DFT results

At the r2SCAN level, ordered K1.5Na0.5Se2O5 (#6) shows an average volume per atom of 18.2 Å3/atom.
According to r2SCAN+SOC, Nb5Ru (#65) has a formation enthalpy of -0.18 eV atom⁻¹.
According to PBEsol, ordered Mg0.5Cd0.5GeP1.5As0.5 (#1) (+4.5% strain along the [010] axis, no transverse cell relaxation) (remark: doubtful) has an average high-frequency dielectric constant of 12.55 and an orientationally averaged refractive index in the long-wavelength limit of 3.542.
At the TPSS level, TaInS2 (P-6m2) (+2.4% uniaxial strain along [0001]) shows an average volume per atom of 21.5 Å3/atom.